First-principles data

We ran r²SCAN+rVV10 on ordered TlI0.8Cl0.2 [I4] and found that its splitting of the top two valence bands is 0.20 eV.